{"compound": "hexagonal TiTaSi2", "space_group": "P-6m2", "method": "r²SCAN", "lattice constant a [Å]": 2.931, "lattice constant c [Å]": 8.267}
{"compound": "monoclinic HfSiC2", "space_group": "Cm", "system": "Hf-site Sc (site 1 of 2), biaxially strained by -1.5% in the ordered crystal's own (11-20) plane, 1 out of 8", "method": "r²SCAN", "substitution energy [eV]": 1.15}
{"compound": "triclinic In4Sb4SeSTe10", "space_group": "P1", "method": "PBE+D3(BJ)", "energy of mixing from In2Sb2SeTe5 and In2Sb2STe5 in the Cm structure [meV/atom]": 0.218}
{"compound": "cubic nickel antimony sulfide", "space_group": "P213", "system": "(001) face, 11.7 Å thick layer", "method": "r²SCAN", "density of states within about 0.2 eV of the Fermi level [states/eV per atom]": 0.424}
{"compound": "trigonal WMoSe2Te2", "space_group": "P3m1", "system": "W-site Cr, substitution level 1/4", "method": "rev-vdW-DF2", "remark": "doubtful", "substitution energy [eV]": 0.20}
{"compound": "monoclinic In3Al2P2As3", "space_group": "Cm", "system": "In-site Pb (next to 1 As and 3 P), substitution level 1/9", "method": "GGA-PBE", "substitution energy [eV]": 1.34}
{"compound": "Mg2Fe2Cl2I5Br", "system": "2D form", "method": "r²SCAN", "ionization energy [eV]": 5.50}
{"compound": "tetragonal NaYAgIn", "space_group": "P4mm", "method": "LDA", "calculated band gap [eV]": 0.00}
{"compound": "tetragonal Th2SiGeO8", "space_group": "I-4m2", "system": "Ge-site In, substitution level 1/4", "method": "r²SCAN", "net spin moment of the cell [μB]": 1, "largest spin moment on one atom [μB]": 0.049}
{"compound": "orthorhombic In2GaAlAs4", "space_group": "Pmm2", "system": "Al-site Zn, substitution level 1/4", "method": "GGA-PBE", "lattice constant a [Å]": 4.210, "lattice constant b [Å]": 4.196, "lattice constant c [Å]": 11.96, "mean distance from the doped site to its 4 nearest neighbours [Å]": 2.494, "change in volume per atom [%]": -0.145}
{"compound": "trigonal Hg2SSe", "space_group": "P3m1", "method": "SevenNet-l3i5 (machine-learned potential)", "elastic constant C44 [GPa]": 10.90, "Poisson's ratio (Hill average)": 0.375, "longitudinal speed of sound in a polycrystal [km/s]": 2.895, "transverse speed of sound in a polycrystal [km/s]": 1.294, "elastic Debye temperature [K]": 141.5}
{"compound": "monoclinic TiTaGe2Si2", "space_group": "C2", "method": "GGA-PBEsol", "volume [Å³/atom]": 14.8}
{"compound": "hexagonal Si2CGe", "space_group": "P63mc", "system": "neutral antisite Ge on the Si sublattice (4-fold site), 32-atom host supercell", "method": "WC", "density of states within about 0.4 eV of the Fermi level [states/eV per atom]": 0.201}
{"compound": "TiCd", "space_group": "P4/nmm", "system": "(100) surface, 7.2 Å film", "method": "GGA-PBEsol", "mean distance to the nearest neighbour [Å]": 2.751, "distance between the film's outermost nuclei [Å]": 5.910, "shortest distance between two atoms [Å]": 2.604}
{"compound": "tantalum(IV) sulfide", "system": "2D form", "method": "r²SCAN", "work function [eV]": 6.03}
{"compound": "monoclinic hafnium titanate", "space_group": "Pc", "method": "GGA-PBEsol", "shortest distance between two atoms [Å]": 1.830}
{"compound": "rhombohedral PbSnSSe", "space_group": "R3m", "method": "PET-OMat-S (machine-learned potential)", "lowest optical phonon at the zone centre (negative if imaginary) [cm⁻¹]": 20.67}
{"compound": "delta-Al3Ni2", "method": "PW91", "volume [Å³/atom]": 14.0}
{"compound": "trigonal In3GaN3As", "space_group": "P3m1", "system": "(11-20) face, 7.1 Å thick layer", "method": "HSE", "ionization energy [eV]": 4.60}
{"compound": "AgCu3O2", "space_group": "R-3m", "system": "(0001) surface, 9.2 Å film", "method": "GGA-PBE", "surface energy [J/m2]": 0.18}
{"compound": "orthorhombic antimony(III) telluride", "space_group": "Pnma", "system": "2D form, 1-layer slab", "method": "MACE-MPA-0+D3(BJ) (machine-learned potential)", "energy of formation [eV/atom]": 0.05}
{"compound": "rhombohedral cadmium metastannate", "method": "LDA", "energy of formation [eV/atom]": -1.72}
{"compound": "orthorhombic W2Se3Te", "space_group": "Pmc21", "system": "2D form, 1-layer slab", "method": "r²SCAN", "remark": "doubtful", "ionization energy [eV]": 5.35}
{"compound": "trigonal PtSTe", "space_group": "P-3m1", "system": "neutral antisite S on the Te sublattice, 24-atom host supercell", "method": "r2SCAN+D3(BJ)", "mean outward shift of the defect site's first shell of neighbours [Å]": -0.069, "largest shift of a host atom [Å]": 0.169}
{"compound": "orthorhombic Si2CN4", "space_group": "Aea2", "system": "(100) face, 13.8 Å thick layer", "method": "MACE-MPA-0 (machine-learned potential)", "surface energy [J/m2]": 1.23}
{"compound": "wurtzite boron phosphide", "space_group": "P63mc", "system": "neutral antisite B on the P sublattice, in the boron-rich limit, using a cell of 36 atoms", "method": "LDA", "defect formation energy [eV]": 2.33}
{"compound": "rhombohedral Nb2CN", "space_group": "R-3m", "system": "(10-10) face, 4.5 Å thick layer", "method": "GGA-PBE", "remark": "doubtful: it includes the strain energy of another functional's geometry", "surface energy [J/m2]": 2.78}
{"compound": "monoclinic MoWTe4", "space_group": "C2/m", "method": "PET-OMAD-S (machine-learned potential)", "remark": "doubtful: it includes the strain energy of another functional's geometry", "energy of formation [eV/atom]": -0.13}
{"compound": "delta-tungsten mononitride", "system": "W-site Sb, with 25% antimony", "method": "GGA-PBE", "density of states within about 0.4 eV of the Fermi level [states/eV per atom]": 0.362}
{"compound": "Ge2Sn3SiN8", "space_group": "Pm", "system": "C substituting for N (site 3 of 8), 12.5% C", "method": "r²SCAN", "net spin moment of the cell [μB]": 1, "largest spin moment on one atom [μB]": 0.413}
{"compound": "cubic Sr2TiNbO6", "space_group": "Fm-3m", "method": "GGA-PBEsol", "energy of formation [eV/atom]": -3.13}
{"compound": "triclinic AgAl3", "space_group": "P-1", "method": "GGA-PBE", "lattice constant a [Å]": 2.882, "lattice constant b [Å]": 4.958, "lattice constant c [Å]": 9.543}